Simulation summary

crystal & space group & system & functional & remark & result \\
\hline
(110)-oriented silicon in which every top surface atom carries one H atom & - & etch step (*Si)(*SiH)2SiH + HF(g) + HF(g) → (*Si)(*SiH)2SiF + HF(g) + H2(g) (HF replacing H, with a second HF as the proton's relay), cell area 1.25 nm² & r2SCAN+rVV10 & - & interatomic distance between the newly bonded Si and F atoms in the product 1.62 Å \\
SiBr3Cl adsorbed on Si-terminated tetragonal MoSi2(112) & - & - & detailed balance with unit sticking on rev-vdW-DF2 & this method missed its lab check on binding energies & lg(k_des/s⁻¹) at T = 200 °C 12.0; lg(k_des/s⁻¹) at T = 300 °C 12.8; lg(k_des/s⁻¹) at T = 400 °C 13.3 \\
protonolysis reaction MoOF4(g) + HCl(g) → MoOClF3(g) + HF(g) & - & - & CCSD(T)//ωB97X-D3(BJ) & the same calculation in ωB97M-V missed its lab check on transition metals' reaction enthalpies & heat of reaction ΔH at 298 K 15.1 kJ/mol \\
(NH2 + H)/AlN(10-10) (one Al-NH2 bond per top Al, one N-H bond per top N) & - & surface N atom (bonded to H and Al, and to Al of the adsorbate; accepting an H bond from N; 0.2 Å below the adsorbate-free surface's top heavy atom) beside the adsorbed product of the step N-H* + N-AlMe2* → (N)2AlMe* + CH4 (earlier: AlMe3 monomer binds at N-H and loses Me as CH4), coverage = 1.08/nm2 & r2SCAN on r2SCAN+rVV10 geometries & the product may have lower forms & Q_Bader of N (ground state) -1.92 e; Bader charge on core-ionised N, counting the hole's positive charge -1.50 e \\
BPSG dielectric containing three boron and two phosphorus atoms per 14 silicon atoms (represented by Si28B6P4O75) & - & reaction B-O + NH3 → B-NH2 + H-O of one molecule with one B-O bond, lowest of all such bonds tested & PBE0-D3(BJ) on r2SCAN+rVV10 geometries & barely checked against measurements; the glass is a bond-switching model; probably about 0.2 eV too low, to judge by coupled cluster on molecules & transition-state energy relative to the gas-phase molecule and pristine glass 0.12 eV \\
InGaZnO4 (amorphous, low density, 5.53 g/cm³) & - & O atom (bonded to 2 Ga and 1 Zn; 3.95 Å from the defect) at interstitial H (charge +1; as a hydroxyl; nearest metals Zn at 2.5 Å, In at 2.6 Å, Zn at 2.6 Å, Ga at 2.7 Å and Zn at 2.9 Å) & r2SCAN & not checked against measurements; a learned potential made the glass; the structure isn't a minimum in HSE06; includes a lasting rearrangement of the glass; without the cell's charged background, about 0.2 eV higher per unit of positive charge; with the core hole its sign may differ & initial-state O 1s binding energy relative to the average for oxygen in the defect-free film 0.31 eV; initial-state O 1s core-level shift (CLS) from the same atom's binding energy in the pristine structure 0.18 eV \\
Ru (elemental ruthenium) & P63/mmc & large 1-ML-high island on the (10-10)-oriented surface, 0 K equilibrium island shape based on [-12-10]- and [0001]-oriented steps, unreconstructed & LDA on rescaled PBEsol geometries & the same calculation in r2SCAN+rVV10 missed its lab check & greatest island width divided by narrowest island width 2.80; L_step/L_total for island edges along [-12-10] 72 %; L_step/L_total for island edges along [0001] 28 % \\
H interstitial in amorphous In-Ga-O (In:Ga = 1:2) & - & simulation cell of 180 atoms, sample ID 6 & r2SCAN & a learned potential made the glass; the activation energy is too high, to judge by measurements & migration energy for long-range transport measured from the global-minimum site, charge state +1 1.27 eV \\
WO3 (tungstia) & P21/c & Ru_W & r2SCAN with HSE06 band edges & - & ZPL energy for hole capture by the -1 charge state 1.56 eV; structural relaxation energy after a defect of charge -1 captures a hole 0.72 eV; average phonon energy for hole capture in charge state -1 70 meV; Huang–Rhys factor (lower bound) for hole capture in the -1 charge state 10.3; ΔE_b (classical, nonradiative hole capture, q = -1) 0.24 eV; PL band width W(300 K) for hole capture by the -1 state 0.57 eV \\
gas-phase reaction GaHF2 → GaHF + F & - & - & PBE0-D3(BJ) & - & reactant Ga-F distance to the leaving group 1.732 Å; total Wiberg-Mayer bond order to the dissociating ligand 0.72; compliance-based force constant of the bond that breaks 433 N/m; Bader charge of the leaving ligand in the reactant -0.72 e; vertical bond dissociation energy, electronic energy only 531 kJ/mol \\
a regular Si-Si bond near the interface of nitrided SiO2 on Si(001) & - & 1.2 Å into the Si from interface 1, total charge 0, reaction: Si-Si + H2S → Si-SH + H-Si & r2SCAN+rVV10 & one path at one site in one model; not checked against measurements & E_TS − E_IS 1.79 eV; activation energy of the reverse reaction 0.94 eV; energy change of the reaction (products minus reactants) 0.85 eV \\
SiGe:P (F-43m, N_P = 3.7×10²⁰ cm⁻³, 1.56% of Si sites) & - & neutral dopants arranged periodically in an ordered alloy, fixed undoped r2SCAN cell, without spin-orbit interaction & HSE06 on r2SCAN geometries & not checked against measurements & L-valley offset from the conduction band edge in the undoped material 0.427 eV; conduction valley shift (E_L − E_c)_doped − (E_L − E_c)_undoped -0.030 eV \\
the first transition state in the aqueous cleavage of the Mo-O bond of MoO2(OH)-OMoO2OH (a cluster model of MoO3) by HCl & - & 3 further explicit waters, etchant at 1 mol/L, its parts already together, a path on which the metal first binds the new group; at this point: Mo-Cl forms & ωB97M-V/SMD//B3LYP-D4 & - & WBI of the Mo–O bond to the leaving group 0.73; IAO net charge q(Mo) of the central atom 1.90 e; IAO charge q(O) of the leaving atom -0.80 e; Wiberg bond order of the Mo–Cl bond being formed 0.17 \\
surface decomposition of MoO2Cl* to MoO2* + Cl* on the Si termination of Mo3Si(110) & - & - & harmonic transition-state theory on RPBE//rev-vdW-DF2 & - & 200 °C forward rate constant, log10(k/s⁻¹) 8.1; 300 °C forward rate constant, log10(k/s⁻¹) 8.9; 400 °C forward rate constant, log10(k/s⁻¹) 9.5; log10 of the site-normalized backward rate constant in s⁻¹ at unit coverages, 300 °C 7.8 \\
Al substituting for Si at the (113) twin boundary in C54 TiSi2 & - & substituting for Si 0.5 Å from the boundary plane, one solute atom per 0.72 nm², with a the shortest axis and c the longest & r2SCAN & not checked against measurements & E_seg relative to a substitutional site in bulk TiSi2 (negative if bound) -0.24 eV \\
Pd2Si (dipalladium silicide) & P-62m & diffusion of interstitial O, at the top of the highest barrier on the 3D diffusion pathway, 1 Si and 1 Pd neighboring O & r2SCAN & rough, from a coarse k-mesh & defect relaxation volume 15.5 Å3 \\
amorphous indium zinc oxide with an atomic In:Zn ratio of 1:3 & - & O atom (bonded to 1 In and 3 Zn; to 4 Zn without the defect; 2.57 Å from the defect) at an O vacancy (charge +2; the missing O was bonded to 1 In and 3 Zn; nearest metals Zn at 1.7 Å, In at 2.0 Å, Zn at 2.6 Å, Zn at 3.1 Å and Zn at 3.2 Å) & LAK on r2SCAN geometries & such values missed their lab check; a learned potential made the glass; the sign means little, as η is near 1 & ¹⁷O NMR quadrupolar coupling parameter C_Q 2.54 MHz \\
Sb-substituted R3m InGaZnO4 (Ga-site fraction 4%, dopant density 4.9×10²⁰ cm⁻³) & - & crystal with separate Ga and Zn layers, neutral dopants in a periodic supercell, undoped r2SCAN lattice parameters, without SOC & LAK on r2SCAN geometries & not checked against measurements & dopant-induced VB edge shift (host-core reference) -0.002 eV; Bloch character retained by the valence band edge 99 %; fraction of the valence band edge state on antimony 0.0 % \\
a-Al2O3 with OH coverage of 7.2 nm⁻² & - & F atom (bonded to Al of the surface) of reacted MoF6 (split into F5MoO (with O from the slab, with no bond to the surface) and F (on Al)), coverage = 0.90/nm2 & r2SCAN ΔSCF on r2SCAN+rVV10 geometries & its lab check passed, but had no case like this; one small patch, and a learned potential made the glass; the surface is metastable, as it has a lower form; includes a rearrangement of the slab; other products may be lower & F 1s XPS peak position on a binding-energy scale zeroed at the adsorbate-free surface's vacuum level and calibrated with one measured line 689.69 eV \\
H⁻ production by DEA to gas-phase MoHCl4 with MoCl4 as the neutral fragment & - & - & B2GP-PLYP-D3(BJ)//ωB97X-D3(BJ) & not checked against measurements & thermodynamic threshold (T = 0 K) 0.78 eV \\
amorphous In-Ga-Zn oxide (In:Ga:Zn = 3:1:1) & - & In atom (bonded to 5 O; 2.69 Å from the defect) at interstitial H (charge -1; as a hydroxyl; nearest metals Ga at 2.5 Å, In at 2.7 Å, In at 3.0 Å, In at 3.0 Å and In at 3.3 Å) & LAK on r2SCAN geometries & such values missed their lab check, which had only other elements; a learned potential made the glass; it may ionize in a larger cell; metals trap two of the electrons, and in HSE06 such forms are almost never as stable as charge +1; includes a lasting rearrangement of the glass & ¹¹⁵In NQCC (C_Q) -239 MHz \\
methanol adsorbed on clean Cu2O(111) & - & adsorbed without dissociation, 0.81/nm² & r2SCAN+rVV10 & - & deformation energy of the substrate 0.41 eV; ΔE_def of the adsorbate 0.04 eV; adsorbate-surface interaction energy E_int at the adsorbed geometry -1.66 eV; nonlocal vdW term of the adsorption energy -0.19 eV; change in zero-point vibrational energy on adsorption 0.07 eV; highest normal-mode wavenumber of the adsorbate in the harmonic approximation 3351 1/cm \\
WSi2 & I4/mmm & dissolved Cu, rich limits set by the pure elements or spontaneous vacancies, ignoring other compounds & RPBE on r2SCAN geometries & not checked against measurements; may not be converged with the cell's size; this route is in doubt & activation energy for interstitial diffusion at equilibrium under W-rich conditions, referenced to the most stable site 5.85 eV; activation energy for interstitial diffusion at equilibrium under Si-rich conditions, referenced to the most stable site 5.40 eV \\
clean Cu(111) & - & inhibitor layer of 1,3-diisopropylimidazol-2-ylidene (bound by IiPr → IiPr*), lateral cell area 1.48 nm², 0.7 molecules per square nanometre & transition-state theory on r2SCAN+rVV10 & this method missed its lab check on layers' densities and losses & log10 of the first-order rate constant for molecular desorption in s⁻¹ at 150 °C -8.6; log10 of the first-order rate constant for molecular desorption in s⁻¹ at 250 °C -3.5; log10 of the first-order rate constant for molecular desorption in s⁻¹ at 350 °C -0.1; log10 of the first-order rate constant for molecular desorption in s⁻¹ at 450 °C 2.4 \\
polar o-HfO2 with 6.25% of the cations replaced by Si & - & (001) thin film, -2% epitaxial strain, one Hf30Si2O64 SQS supercell, lowest unconstrained path found for ferroelectric switching of 32 f.u. & r2SCAN+rVV10 & not checked against measurements; the saddle is unconfirmed & transition-state energy for polarization switching, relative to the initial polar state 15.8 meV per formula unit \\
cyclo-CH2CH2CH2CH2CH2_ads at the N/Ti-terminated TiN(100) surface & - & - & r2SCAN+rVV10//rev-vdW-DF2 & the same calculation in rev-vdW-DF2 missed its lab check & adsorption energy, with more negative values meaning stronger binding -0.55 eV; formation energy relative to CH4(g) and H2(g) 3.38 eV \\
Mo(110) + 3.6 Cl nm⁻² (terrace) & - & etch step *MoCl2 + *Cl → MoCl3(g) (the Mo is an adatom, and takes Cl from the terrace), 1.12 nm² supercell & r2SCAN+rVV10 & not checked against measurements & ΔE_reaction (product adsorbed, most stable form found) 0.92 eV \\
gaseous BF3 & - & p = 10 Pa, p(N2) = 100 Pa & unimolecular rate theory on CCSD(T)//PBE0-D3(BJ) & the same calculation in ωB97M-V missed its lab check on main-group rates & decadic logarithm of the maximum total rate coefficient for single-step unimolecular decomposition in s⁻¹ at 100 °C -85.1; decadic logarithm of the maximum total rate coefficient for single-step unimolecular decomposition in s⁻¹ at 200 °C -64.3; decadic logarithm of the maximum total rate coefficient for single-step unimolecular decomposition in s⁻¹ at 300 °C -50.8; decadic logarithm of the maximum total rate coefficient for single-step unimolecular decomposition in s⁻¹ at 400 °C -41.4 \\
step in which adsorbed C2H5 and adsorbed O react to give adsorbed CH3CH and adsorbed OH on Ir(211) & - & - & harmonic transition-state theory on rev-vdW-DF2 & this method missed its lab check on barriers & log10 of the forward rate coefficient in s⁻¹ per surface site at 200 °C, for unit coverages of the reactants -1.9; log10 of the forward rate coefficient in s⁻¹ per surface site at 300 °C, for unit coverages of the reactants 0.8; log10 of the forward rate coefficient in s⁻¹ per surface site at 400 °C, for unit coverages of the reactants 2.7; log10 of the site-normalized backward rate constant in s⁻¹ at unit coverages, 300 °C -1.3 \\
Al2O3 film on the GaN(0001) substrate & - & O atom (bonded to 3 Al at 1.77 to 2.08 Å; 3.0 Å from the defect's centre; 3.4 Å into the amorphous Al2O3 from the interface at the Ga face (0001) of GaN) at an O vacancy (charge +2; 0.8 Å into the amorphous Al2O3 from the interface at the Ga face (0001) of GaN) in a stack & PBEsol ΔSCF on HSE06 geometries & atoms' shifts narrowly missed their lab check; one small model of the interface; the glass has partly ordered; includes a wider rearrangement of the stack & O 1s CLS vs. mean BE inside defect-free a-Al2O3 0.09 eV; O 1s binding energy shift due to initial-state effects, relative to the line averaged over the interior of the amorphous Al2O3 before the defect is introduced 0.55 eV; final-state contribution to the O 1s core-level shift relative to the mean line inside defect-free amorphous Al2O3 -0.46 eV \\
am-Ga2O3 & - & Ga atom (bonded to 4 O; to 5 O without the defect; 2.54 Å from the defect) at an O vacancy holding one H (charge +1; as H on metal; the missing O was bonded to 3 Ga; nearest metals Ga at 1.7 Å, Ga at 1.9 Å, Ga at 2.5 Å, Ga at 3.1 Å and Ga at 3.5 Å) & r2SCAN & such values missed their lab check; a learned potential made the glass & ⁷¹Ga quadrupole coupling constant (C_Q) 46.2 MHz; electric field gradient asymmetry parameter 0.30 \\
wurtzite Al0.75Sc0.25N with Ga on 16.7% of the cation sites & - & (0001) film at 0% biaxial strain, one quasi-random Al28Sc12Ga8N48 cell, uniform polarization reversal through the layered hexagonal structure & PBEsol & - & spontaneous polarization P_s (half the switched charge along c) 118.4 μC/cm2 \\